Calculated properties

Within r2SCAN, an O atom (bonded to 2 Ga and 1 Zn; 3.30 Å from the defect) at an O vacancy holding one H (charge +1; as H on metal; the missing O was bonded to 1 In and 2 Zn; nearest metals Zn at 2.0 Å, In at 2.1 Å, Zn at 2.3 Å, Ga at 2.8 Å and Ga at 3.0 Å) in InGaZnO4 in the amorphous state (remark: such values missed their lab check; a learned potential made the glass) is found to have a quadrupole coupling C_Q of ¹⁷O of 6.12 MHz and a field-gradient asymmetry η of 0.18. The reaction MgH* + Cl* + H2(g) → MgH2* + HCl(g) at a top Mg atom (originally bonded to 5 Cl) on MgCl2(10-14) (periodic surface cell, 1.56 nm² in area) was studied in rev-vdW-DF2//r2SCAN+rVV10 (remark: not checked against measurements), where its reaction energy of the ligand's uptake equals 2.14 eV. Li2ZnGe (P6_3/mmc, hexagonal) (r2SCAN lattice parameters and atomic positions) was studied in r2SCAN + spin-orbit coupling, where its mean Fermi velocity equals 7.29 ×10⁵ m/s. Within r2SCAN+rVV10//rev-vdW-DF2, AlH2Cp adsorbed on Al/Ni-terminated NiAl(110) (remark: the same calculation in rev-vdW-DF2 missed its lab check; some starts fell apart, so it may be short-lived) is found to have a formation energy (against AlH2Cp(g)) of -2.53 eV and a formation energy (against Al(s), CH4(g) and H2(g)) of 4.88 eV.